When ScCrV2O6 (space group R3) is calculated with HSE06, the theoretical smallest direct band-gap energy E_g,dir is 2.90 eV, the density is 4.74 g/cm^3 and the decomposition energy (negative if stable) is 34 meV per atom.
We ran HSE06 on CeHfO4 (space group I41/a) and found that its theoretical smallest direct band-gap energy E_g,dir is 3.59 eV.
We ran r2SCAN+U on Ga2Mo3O12 (gallium(III) molybdate) (space group P2_1/c) and found that its theoretical smallest direct band-gap energy E_g,dir is 4.36 eV.
When Ca6Mg2As2Te5 (space group R-3m) is calculated with HSE06, the theoretical smallest direct band-gap energy E_g,dir is 2.91 eV and the theoretical E_gap with SO coupling is 1.84 eV.
We ran HSE06 on Cs2P2S6 (space group Immm) and found that its theoretical smallest direct band-gap energy E_g,dir is 3.00 eV and its theoretical E_gap with SO coupling is 2.98 eV.
We ran HSE06 on KLa2AsSe2 (space group P-3m1) and found that its theoretical smallest direct band-gap energy E_g,dir is 1.97 eV and its theoretical E_gap with SO coupling is 1.41 eV.
We ran HSE06 on antiperovskite Ca3BiN (space group Pm-3m) and found that its theoretical smallest direct band-gap energy E_g,dir is 1.05 eV and its theoretical E_gap with SO coupling is 0.63 eV.
We ran HSE06 on Al4As3P (space group I-42m) and found that its theoretical smallest direct band-gap energy E_g,dir is 2.11 eV.
We ran HSE06 on TaOI2 (space group C2/m) and found that its theoretical smallest direct band-gap energy E_g,dir is 1.86 eV and its theoretical E_gap with SO coupling is 1.62 eV.
When Y3Mg2AlSi2O12 garnet (space group I4_1/acd) is calculated with HSE06, the theoretical smallest direct band-gap energy E_g,dir is 5.70 eV.
When CaAu3Ta9Nb2O30 (space group R3) is calculated with r2SCAN, the theoretical smallest direct band-gap energy E_g,dir is 1.72 eV.
We ran r2SCANh on La8PdTa6TeO32 (space group P1) and found that its theoretical smallest direct band-gap energy E_g,dir is 2.32 eV and its density is 7.50 g/cm^3.